DFT results

Ge₄Se₃S (space group P-1, #2), substitutional N on the S site (NS), chemically ordered alloy by DD-RSH-CAM -> distance between N and its nearest neighbor Ge in the 0 charge state 1.87 Å, off-center distance of the N dopant, charge state 0 0.43 Å, distance between N and its nearest neighbor Ge in the -1 charge state 1.92 Å, off-center distance of the N dopant, charge state -1 0.39 Å